Computed values

PBEsol on HSE06 geometries predicts that a vacant Al site neighboring a Ge dopant on an Al site in α-Al2O3 [R-3c, No. 167] (charge -1, spin 1/2, about C1 symmetry, nucleus: Al with 6 O at 1.86 to 1.94 Å, 1.89 Å from the atom with the most spin) (remark: the isotropic part lacks core polarization) has an isotropic component of the aluminum-27 hyperfine interaction of -15.4 MHz and a ²⁷Al anisotropic hyperfine constant b (A∥ = a + 2b) of 0.75 MHz. PBEsol on HSE06 geometries predicts that a vacancy of Al next to interstitial H in wurtzite AlN [P63mc] (charge 0, spin 1, about Cs symmetry, nucleus: Al with 4 N at 1.83 to 1.92 Å, 3.15 Å from the atom with the most spin, mean of 2 alike) (remark: the isotropic part lacks core polarization) has an isotropic component of the aluminum-27 hyperfine interaction of -5.79 MHz and a ²⁷Al anisotropic hyperfine constant b (A∥ = a + 2b) of -0.34 MHz.